DFT results

GaAl2P3 [No. 119], -2% (001) biaxial strain | MS-B86bl | E_strain 6.884 meV atom⁻¹ | average in-plane stress (tensile positive) -2.688 GPa
ScInY2N4 [No. 12] | PBEsol | K_0 179 GPa
SrZnSn [P63/mmc] | r²SCAN | density ρ 5.331 g cm⁻³ | mean nearest-neighbour distance 2.946 Å | unit-cell edge length a 4.608 Å | unit-cell parameter c 9.205 Å | average Zn-site bond length (10 nearest neighbors) 3.369 Å
Rb2BaPtO4 [No. 119] | AM05 | enthalpy of formation -1.47 eV/atom
Cs2NaInCl6 [Fm-3m] | PBEsol+D4 | lowest optical phonon frequency at Γ (imaginary shown as negative) 23.24 cm-1
Fe4HfSi3 [No. 123] | r²SCAN | enthalpy of formation -0.28 eV/atom
ScHfZnGa [No. 99] | PET-OMat-S (machine-learned potential) | volume 18.5 Å³/atom
Ga2AlPSb2 [No. 44] | PBEsol | lowest optical phonon frequency at Γ (imaginary shown as negative) 55.63 cm-1